r²SCAN run on (121̄) MgZr₆N surface (P1̄), outermost layer Zr, subsurface MgZr₄N finished: work function = 3.90 eV
r²SCAN run on (011) ScZr₂Cu₃Al₃ surface (Amm2), outermost layer Al, subsurface Cu and Sc finished: work function = 4.41 eV
r²SCAN run on TmCo3B2 (P6/mmm), (11-20) surface, ending in half a plane of Co over TmCoB2 finished: work function = 4.18 eV
r²SCAN run on (001) LaCoGe₃ surface (I4mm), outermost layer Co, subsurface 2 Ge finished: work function = 4.44 eV
r²SCAN run on NpCu4Al8 (I4/mmm), (101) surface, ending in Al over NpCu2Al2 finished: work function = 4.08 eV
r²SCAN run on (101̄1) Hf₂PtAl₃ surface (R3̄m), outermost layer PtAl₂, subsurface Hf finished: work function = 4.64 eV
r²SCAN run on Tm2Au2In (P4/mbm), (100) surface, ending in Au over Tm finished: work function = 4.00 eV
r²SCAN run on BaAu3Ge (P4/nmm), (001) surface, ending in Ge over 4 Au finished: work function = 4.79 eV
r²SCAN run on (0001) C14 YMg₂ surface (P6₃/mmc), outermost layer half a plane of Y, subsurface Mg finished: work function = 3.44 eV
r²SCAN run on (100) Nb₃Al₂C surface (P4₁32), outermost layer half a plane of NbC, subsurface Al finished: work function = 3.89 eV
r²SCAN run on (101) Ba₃ZrRuO₇ surface (I4mm), outermost layer O, subsurface Ba, O and ZrO finished: work function = 3.12 eV
r²SCAN run on (211) skutterudite EuFe₄P₁₂ surface, outermost layer P, subsurface EuFe₂ finished: work function = 4.01 eV
r²SCAN run on (110) ScFe₄Si₂ surface (Pnnm), outermost layer Fe, subsurface Fe and FeSi finished: work function = 3.89 eV
r²SCAN run on (112) Fe₂MnAl surface (I4mm), outermost layer Fe₂MnAl, subsurface Fe₂MnAl finished: work function = 4.65 eV
r²SCAN run on (101̄7) TmFe₂O₄ surface (R3̄m), outermost layer O, subsurface half a plane of Fe and O finished: work function = 4.18 eV
r²SCAN run on (102) HfCuSi₂ surface (P4/nmm), outermost layer CuSi, subsurface Hf finished: work function = 4.50 eV
r²SCAN run on (110) L12 Ni₃Sn surface, outermost layer 2 Ni, subsurface NiSn finished: work function = 4.21 eV
r²SCAN run on Fe3Ge (Fm-3m), (100) surface, ending in 2 Fe over FeGe finished: work function = 4.09 eV
r²SCAN run on (111) L21 Ru₂FeSn surface, outermost layer half a plane of Ru, subsurface Fe finished: work function = 3.96 eV
r2SCAN+rVV10 run on (110) stannite Cu₂HgSiTe₄ surface (I4̄2m), outermost layer HgSiTe₂, subsurface Te finished: work function = 4.95 eV
r²SCAN run on MgCoGe (P4/nmm), (100) surface, ending in MgCoGe over MgCoGe finished: work function = 4.32 eV
r²SCAN run on (110) V₅Ge surface (Cmmm), outermost layer Ge, subsurface V finished: work function = 4.79 eV
r²SCAN run on (100) VPd₆In surface (P4/mmm), outermost layer VPd₂In, subsurface 4 Pd finished: work function = 4.40 eV
r²SCAN run on (110) ordered TiGe₁.₅Si₀.₅ surface (C222₁), outermost layer half a plane of Ge, subsurface half a plane of Ge and 2 Ti finished: work function = 4.30 eV
r²SCAN run on (001) CaNb₃O₈ surface (Cm), outermost layer 2 O, subsurface CaNbO finished: work function = 4.63 eV
r²SCAN run on (110) Ca₂RhPtZn surface (Imm2), outermost layer half a plane of Zn, subsurface Ca finished: work function = 3.01 eV
r²SCAN run on (112̄0) ThIrAl surface (P6̄2m), outermost layer 2 Al, subsurface 3 Ir finished: work function = 4.13 eV
r²SCAN run on (001) Sc₂ZrZnN surface (P4/mmm), outermost layer ZrZn, subsurface Sc₂N finished: work function = 3.37 eV
r²SCAN run on (201̄) Hf₅S₈ surface (C2/m), outermost layer half a plane of Hf, subsurface 4 S finished: work function = 3.61 eV
r2SCAN+rVV10 run on InIrSe3 (R-3), (0001) surface, ending in In over 3 Se finished: work function = 4.55 eV
r²SCAN run on (010) Sr₃Au₄Sn₄ surface (Immm), outermost layer Sr₃Au₄Sn₄, subsurface Sr₃Au₄Sn₄ finished: work function = 3.67 eV
r2SCAN+rVV10 run on (011̄2) La₈GeAs₃Se₄ surface (R3̄m), outermost layer La₄GeAsSe₂, subsurface La₄As₂Se₂ finished: work function = 2.89 eV